DFT results

Compound & System & Theory & Remark & C_Q (e²qQ/h) of ⁶⁷Zn [MHz] & Quadrupole asymmetry parameter η \\
\hline
low-density a-InGaZnO$_{4}$ (ρ = 5.53 g/cm³) & Zn atom (bonded to 5 O; 3.70 Å from the defect) at interstitial H (charge +1; as a hydroxyl; nearest metals Zn at 2.4 Å, Ga at 2.6 Å, Ga at 2.6 Å, In at 3.1 Å and Zn at 3.2 Å) & DFT-r2SCAN & such values missed their lab check; a learned potential made the glass & -20.6 & 0.59 \\